When Bi2S2Te [R3m] is calculated with sX-LDA, the calculated band gap Eg is 1.00 eV.
When the (001) surface of pyroxene-type BiGaO3 (14.9 Å thick film) is calculated with r2SCAN meta-GGA, the specific surface energy is 1.42 J/m².
When the Ti-Al compound TiAl8 [I4/mmm] is calculated with SevenNet-l3i5 (machine-learned potential), the C44 is 22.14 GPa, the Poisson's ratio (Voigt–Reuss–Hill average) is 0.404, the longitudinal sound velocity vl (polycrystalline) is 6.244 km/s, the speed of sound (shear waves, polycrystal) is 2.502 km/s and the elastic Debye temperature θD is 334.3 K.
We ran r2SCAN meta-GGA on the (100) surface of Y-Zn-Sn compound Y2ZnSn [P21/m] (11.2 Å thick film) and found that its mean NN distance is 2.891 Å, its slab thickness between the outermost nuclei is 9.866 Å and its shortest interatomic contact is 2.721 Å.